Computed values

amorphous In-Ga-Zn oxide (In:Ga:Zn = 1:3:2), O atom (bonded to 1 In, 1 Ga and 2 Zn at 1.96 to 2.28 Å), defect-free, quenched sample 1 | r2SCAN with semicore states (remark: such values missed their lab check; a learned potential made the glass; the sign means little, as η is near 1) | C_Q (e²qQ/h) of ¹⁷O 2.16 MHz
layer-ordered wurtzite AlN with Y on 8.33% of cation sites, all in every second (0001) cation layer, Al44Y4N48 supercell, cell shape and volume relaxed to zero stress | r2SCAN+rVV10 | √(C33^D/ρ) 10.27 km s⁻¹
reaction Al(CH3)2Cl* → Al(CH3)2* + Cl* on Al-terminated γ-TiAl(110) precovered with 8.8 Cl per nm², slab area 1.37 × 10⁻¹⁴ cm² per cell | r2SCAN+rVV10//rev-vdW-DF2 (remark: the same calculation in rev-vdW-DF2 missed its lab check on clean surfaces' barriers; the surface itself rearranges; the layer rearranges into a lower form than its reference; an adsorbed state may be short-lived; the barrier may be far too high, as the path may not begin at the reactant's lowest pose; counts from the reactant's rearranged layer; the search may have missed a lower arrangement of the layer; may include a further rebuilding of the surface; the layer is metastable; getting through the layer probably has a higher barrier; the slab's lower magnetic state isn't used) | transition-state energy relative to the adsorbed reactant 0.98 eV
TaI5···SiH3 pre-reaction complex for gas-phase abstraction leading to TaI4 + SiH3I, spin-1/2 state | ωB97M-V//ωB97X-D3(BJ) (remark: not checked against measurements; strong spin-orbit coupling is left out) | enthalpy relative to the separated reactants at 298 K -22.8 kJ mol⁻¹
the reaction SiH3CH3* → SiH2CH3* + H* on Sc/Si-terminated ScSi(010) (axes c < a < b) | harmonic transition-state theory on rev-vdW-DF2 (remark: this method missed its lab check on barriers) | log10 of the forward rate constant in s⁻¹ at 200 °C 11.5 | log10 of the forward rate constant in s⁻¹ at 300 °C 11.8 | log10 of the forward rate constant in s⁻¹ at 400 °C 11.9 | log10 of the reactive sticking probability at 300 °C 0.0
InGaZnO4 with an amorphous structure, O atom (bonded to 2 In and 1 Ga; 2.87 Å from the defect) at an O vacancy holding one H (charge -1; as H on metal; the missing O was bonded to 3 In and 1 Zn; nearest metals Zn at 1.6 Å, In at 1.9 Å, In at 2.4 Å, In at 2.4 Å and Ga at 3.5 Å) | HSE06 on r2SCAN geometries (remark: such values missed their lab check; a learned potential made the glass; metals trap two of the electrons, and in HSE06 such forms are almost never as stable as charge +1) | C_Q (e²qQ/h) of ¹⁷O 5.40 MHz
substitutional Ag at the Ni site of the Σ5 (310)[001] symmetric tilt grain boundary in CsCl-type NiAl, Ni substitutional site, 1.2 Å off the boundary plane, 1 solute/0.78 nm² | r²SCAN (remark: not checked against measurements) | energy of the segregated solute minus that of the solute on a substitutional site in bulk NiAl -0.76 eV
free-standing Hf0.5Zr0.5O2 slab (parent phase: polar orthorhombic Pca21, orientation: (011), cation layers: 8), 3 HF adsorbed for every 37 Å² of each face, alternately stacked Hf and Zr planes, polar direction parallel to c | r2SCAN+rVV10 (remark: not checked against measurements; sensitive to the arrangement of H; the k-mesh can miss a band edge) | depth of the bulk conduction band minimum below the vacuum level of the positive polar face 2.28 eV | depth of the bulk conduction band minimum below the vacuum level of the negative polar face 3.87 eV
PtSi (space group Pnma), isolated 0.54 nm thick (010) slab, 3-layer slab | RPBE on rescaled r2SCAN geometries (remark: this method missed its lab check on elements' work functions) | work function 4.73 eV
isolated Al⁰–Mo⁰ atom pair, lowest state found, a positive value means Mo is the positive end of the dipole | scalar-relativistic r2SCAN | electric dipole moment μ(r = 0.2 Å) -2.19 D | electric dipole moment μ(r = 0.25 Å) -2.78 D | electric dipole moment μ(r = 0.3 Å) -2.94 D | electric dipole moment μ(r = 0.35 Å) -2.61 D | electric dipole moment μ(r = 0.4 Å) -2.29 D | electric dipole moment μ(r = 0.45 Å) 1.20 D
rock-salt MgO with 8 Ca for Mg in 16 formula units, one quasi-random cell, stress-free, space group P1, pseudocubic axes a ≤ b ≤ c | DFT-LDA (remark: not checked against measurements; includes local shifts around the defects) | mean polar displacement Δ_Mg along a 0.005 Å | polar displacement parallel to b averaged over magnesium sites 0.001 Å | average polar displacement of Mg along c 0.001 Å | ionic polarisation using formal charges 0.4 μC/cm²
surface reaction CHCHCH_ads → C2H2_ads + CH_ads on NiSi2(111), Si termination | harmonic transition-state theory on rev-vdW-DF2 (remark: this method missed its lab check on barriers) | log10 of the forward rate constant in s⁻¹ at 200 °C -12.0 | log10 of the forward rate constant in s⁻¹ at 300 °C -7.6 | log10 of the forward rate constant in s⁻¹ at 400 °C -4.5 | log10(k_rev/s⁻¹) at 300 °C, per site at unit coverages 2.3